Within r²SCAN, decohesion between adjacent (310) planes in carbon (C) in Fd-3m (atoms of one plane partitioned between the two half-crystals) is found to have a longitudinal stiffness coefficient C_nnnn along the plane normal n of 1150 GPa.